monoclinic (P21/c) ZrO2 with Gd on 12.5% of the cation sites, Ti on 6.25% of the cation sites and compensating vacancies on 3.12% of the O sites, stress-free, one quasi-random Zr26Gd4Ti2O62 cell; LDA; mean static permittivity (at fixed strain) 20.2; lowest principal static permittivity (at fixed strain) 16.5; middle principal static permittivity (at fixed strain) 20.8; highest principal static permittivity (at fixed strain) 23.2
tetragonal (P42/nmc) ZrO2 with Lu on 12.5% of the cation sites and Ta on 12.5% of the cation sites, stress-free, one quasi-random Zr24Lu4Ta4O64 cell; r²SCAN (remark: the same calculation in r2SCAN+rVV10 missed its lab check); mean static permittivity (at fixed strain) 39.6; lowest principal static permittivity (at fixed strain) 22.0; middle principal static permittivity (at fixed strain) 47.6; highest principal static permittivity (at fixed strain) 49.3
perovskite SrSnO3, (001) film at -2% biaxial strain, space group P21/m, pseudocubic axes a ≤ b, single domain at 0 K and fixed strain; r2SCAN+rVV10 with PBEsol's Born charges and ε∞ (remark: not checked against measurements); mean static permittivity 15.7; static permittivity normal to the film 17.6; static permittivity along a 14.6; static permittivity along b 14.8; static permittivity along c 17.6
bismuth-doped ZrO2, monoclinic P21/c polymorph, 12.5% cation-site substitution, 3.12% of O sites vacant as compensation, zero stress, one Zr28Bi4O62 special quasirandom structure (SQS); LDA; mean static permittivity (at fixed strain) 21.5; lowest principal static permittivity (at fixed strain) 18.2; middle principal static permittivity (at fixed strain) 21.9; highest principal static permittivity (at fixed strain) 24.2
V,N-codoped t-HfO2 (P42/nmc) with 3.12% V on the cation sublattice and 1.56% N on the anion sublattice, zero stress, one Hf31VO63N special quasirandom structure (SQS); PBEsol (remark: the same calculation in r2SCAN+rVV10 missed its lab check; the tetragonal cell is distorted, and is tetragonal only on average); mean static permittivity (at fixed strain) 29.5; lowest principal static permittivity (at fixed strain) 19.3; middle principal static permittivity (at fixed strain) 32.3; highest principal static permittivity (at fixed strain) 37.0
calcium-doped HfO2, monoclinic P21/c polymorph, 3.12% cation-site substitution, 1.56% of O sites vacant as compensation, coherent with the (001) plane of the polar phase at +3% biaxial strain, in its own most stable orientation, one SQS supercell (Hf31CaO63); PBEsol (remark: not checked against measurements); mean static permittivity (at fixed strain) 18.5; static permittivity normal to the film (at fixed strain, with its long axis in the film's plane and its twofold axis in the film's plane) 20.2; mean optical permittivity 4.87; lowest principal static permittivity (at fixed strain) 15.9; middle principal static permittivity (at fixed strain) 19.3; highest principal static permittivity (at fixed strain) 20.3
monoclinic (P21/c) Hf0.5Zr0.5O2 with uncompensated vacancies on 1.56% of the O sites, clamped to the polar phase's (111) plane at 0% biaxial strain, in its own lowest orientation, one quasi-random Hf16Zr16O63 cell; LDA (remark: not checked against measurements; the monoclinic phase is strongly distorted); mean static permittivity (at fixed strain) 23.3; static permittivity normal to the film (at fixed strain, with its long axis at about 55° to the film's normal, its twofold axis at about 55° to the film's normal and the normal within its acute angle) 20.8; mean optical permittivity 5.32; lowest principal static permittivity (at fixed strain) 16.3; middle principal static permittivity (at fixed strain) 22.2; highest principal static permittivity (at fixed strain) 31.5
Al-doped, O-deficient tetragonal HfO2 (P42/nmc) with Al on 6.25% of cation sites and compensating vacancies on 1.56% of O sites, coherent with the (111) plane of the polar phase at 0% biaxial strain, in its own most stable orientation, one SQS supercell (Hf30Al2O63); r2SCAN+rVV10 (remark: this method missed its lab check; the tetragonal cell is distorted, and is tetragonal only on average); mean static permittivity (at fixed strain) 28.5; static permittivity normal to the film (at fixed strain, with its fourfold axis at about 55° to the film's normal) 29.3; lowest principal static permittivity (at fixed strain) 20.6; middle principal static permittivity (at fixed strain) 30.8; highest principal static permittivity (at fixed strain) 34.2
polar orthorhombic (Pca21) HfO2 with Mg on 3.12% of the cation sites and compensating vacancies on 1.56% of the O sites, (001) film at +1% biaxial strain, one quasi-random Hf31MgO63 cell; r2SCAN+rVV10 (remark: not checked against measurements); mean static permittivity (at fixed strain) 21.7; static permittivity normal to the film (at fixed strain) 22.3; mean optical permittivity 4.65; static permittivity along the long axis a (at fixed strain) 19.1; static permittivity along b (at fixed strain) 23.5; static permittivity along the polar axis c (at fixed strain) 22.3
P42/nmc Zr:HfO2 (75% Zr on the cation sublattice, dopants filling adjacent (100) cation planes in sequence, indexed in the polar-phase cell), unstrained Zr24Hf8O64 supercell; r²SCAN (remark: the same calculation in r2SCAN+rVV10 missed its lab check; functionals disagree widely); mean static permittivity (at fixed strain) 73.1; lowest principal static permittivity (at fixed strain) 17.7; middle principal static permittivity (at fixed strain) 99.1; highest principal static permittivity (at fixed strain) 102.6
tetragonal (P42/nmc) ZrO2 with Ca on 3.12% of the cation sites, compensating vacancies on 1.56% of the O sites and uncompensated vacancies on 3.12% of the O sites, stress-free, one quasi-random Zr31CaO61 cell; LDA (remark: the same calculation in r2SCAN+rVV10 missed its lab check); mean static permittivity (at fixed strain) 39.4; lowest principal static permittivity (at fixed strain) 22.1; middle principal static permittivity (at fixed strain) 45.3; highest principal static permittivity (at fixed strain) 50.7
tetragonal (P42/nmc) ZrO2 with Ti on 9.38% of the cation sites, stress-free, one quasi-random Zr29Ti3O64 cell; r²SCAN (remark: the same calculation in r2SCAN+rVV10 missed its lab check; the cell is held, and may deform if free); mean static permittivity (at fixed strain) 52.4; lowest principal static permittivity (at fixed strain) 18.6; middle principal static permittivity (at fixed strain) 67.5; highest principal static permittivity (at fixed strain) 71.0
polar orthorhombic (Pca21) ZrO2 with Ce on 6.25% of the cation sites, (001) film at +1% biaxial strain, one quasi-random Zr30Ce2O64 cell; r2SCAN+rVV10 (remark: not checked against measurements); mean static permittivity (at fixed strain) 27.5; static permittivity normal to the film (at fixed strain) 29.6; mean optical permittivity 5.19; static permittivity along the long axis a (at fixed strain) 23.0; static permittivity along b (at fixed strain) 29.9; static permittivity along the polar axis c (at fixed strain) 29.6
Ruddlesden-Popper form of Ca2ZrO4, (001) film at 0% biaxial strain, space group Pbca, the ideal Ruddlesden-Popper cell's axes a ≤ b, single domain at 0 K and fixed strain; LDA (remark: not checked against measurements); mean static permittivity 20.7; static permittivity normal to the film 15.0; static permittivity along a 23.6; static permittivity along b 23.6; static permittivity along c 15.0
Mo:HfO2, tetragonal P42/nmc, 6.25% cation-site substitution with 3.12% cation-site vacancies as charge compensation, zero stress, one Hf29Mo2O64 special quasirandom structure (SQS); r²SCAN (remark: the same calculation in r2SCAN+rVV10 missed its lab check; the tetragonal cell is distorted, and is tetragonal only on average); mean static permittivity (at fixed strain) 40.7; lowest principal static permittivity (at fixed strain) 20.3; middle principal static permittivity (at fixed strain) 43.1; highest principal static permittivity (at fixed strain) 58.6
tetragonal (P42/nmc) ZrO2 with Ce on 6.25% of the cation sites, stress-free, one quasi-random Zr30Ce2O64 cell; r2SCAN+rVV10 (remark: this method missed its lab check); mean static permittivity (at fixed strain) 47.3; lowest principal static permittivity (at fixed strain) 19.5; middle principal static permittivity (at fixed strain) 60.2; highest principal static permittivity (at fixed strain) 62.1
perovskite CaTiO3 with 2 Sc for Ti and 1 O vacancy in 8 formula units, lowest arrangement found, stress-free, space group P1, pseudocubic axes a ≤ b ≤ c, single domain at 0 K and fixed strain; r2SCAN+rVV10 with PBEsol's Born charges and ε∞ (remark: this method missed its lab check; the cell is polar, so this may be a frozen ferroelectric's response; r2SCAN+rVV10 overestimates undoped CaTiO3's permittivity); mean static permittivity 52.3; static permittivity along a 60.8; static permittivity along b 61.6; static permittivity along c 34.4
rutile-type TiO2 with 1 Te substituted for Ti per 16 formula units, stress-free, space group Fmm2, the ideal rutile cell's axes a ≤ b, single domain at 0 K and fixed strain; LDA (remark: the same calculation in r2SCAN+rVV10 missed its lab check; a very soft mode makes the permittivity uncertain along one axis; functionals disagree on how polar it is; undoped rutile TiO2 comes out much too soft); mean static permittivity 460; static permittivity along a 338; static permittivity along b 338; static permittivity along c 700
cerium-doped ZrO2 in the polar Pca2_1 phase, Ce on 12.5% of cation sites, zero stress, one Zr28Ce4O64 special quasirandom structure (SQS); LDA; mean static permittivity (at fixed strain) 27.8; static permittivity along the long axis a (at fixed strain) 23.3; static permittivity along b (at fixed strain) 28.8; static permittivity along the polar axis c (at fixed strain) 31.3
Ti-doped m-ZrO2 (P21/c), 6.25 cat% Ti, coherent with the (001) plane of the polar phase at +2% biaxial strain, in its own most stable orientation, one SQS supercell (Zr30Ti2O64); r2SCAN+rVV10 (remark: not checked against measurements); mean static permittivity (at fixed strain) 21.0; static permittivity normal to the film (at fixed strain, with its long axis in the film's plane and its twofold axis in the film's plane) 24.5; mean optical permittivity 4.96; lowest principal static permittivity (at fixed strain) 17.0; middle principal static permittivity (at fixed strain) 21.4; highest principal static permittivity (at fixed strain) 24.6
Zn-doped polar orthorhombic Hf0.5Zr0.5O2 (Pca2₁) with Zn on 3.12% of cation sites and charge-compensating vacancies on 1.56% of O sites, (111) film, in-plane biaxial strain 0%, a single quasi-random Zr16Hf15ZnO63 configuration; PBEsol (remark: not checked against measurements); mean static permittivity (at fixed strain) 24.4; static permittivity normal to the film (at fixed strain) 24.5; mean optical permittivity 5.29; static permittivity along the long axis a (at fixed strain) 21.2; static permittivity along b (at fixed strain) 26.4; static permittivity along the polar axis c (at fixed strain) 25.7
rutile-type TiO2–ZrO2 superlattice with (110) interfaces, period of 2 + 2 cation planes, zero-stress cell, P-1 symmetry, axes of the ideal rutile cell with a ≤ b, single domain, constant strain, T = 0 K; PBEsol (remark: the same calculation in r2SCAN+rVV10 missed its lab check; undoped rutile TiO2 comes out much too soft); mean static permittivity 56.1; static permittivity normal to the layers 55.7; static permittivity along a 40.0; static permittivity along b 42.5; static permittivity along c 85.9
Gd-doped polar orthorhombic ZrO2 (Pca2₁) with Gd on 6.25% of cation sites and charge-compensating vacancies on 1.56% of O sites, (001) film, in-plane biaxial strain -3%, a single quasi-random Zr30Gd2O63 configuration; r2SCAN+rVV10 (remark: not checked against measurements); mean static permittivity (at fixed strain) 26.8; static permittivity normal to the film (at fixed strain) 35.3; mean optical permittivity 5.00; static permittivity along the long axis a (at fixed strain) 19.8; static permittivity along b (at fixed strain) 25.4; static permittivity along the polar axis c (at fixed strain) 35.3
Gd-doped, O-deficient tetragonal HfO2 (P42/nmc) with Gd on 6.25% of cation sites and compensating vacancies on 1.56% of O sites, coherent with the (111) plane of the polar phase at +2% biaxial strain, in its own most stable orientation, one SQS supercell (Hf30Gd2O63); PBEsol (remark: the same calculation in r2SCAN+rVV10 missed its lab check; the tetragonal cell is distorted, and is tetragonal only on average); mean static permittivity (at fixed strain) 28.0; static permittivity normal to the film (at fixed strain, with its fourfold axis at about 55° to the film's normal) 25.2; lowest principal static permittivity (at fixed strain) 20.8; middle principal static permittivity (at fixed strain) 29.1; highest principal static permittivity (at fixed strain) 34.3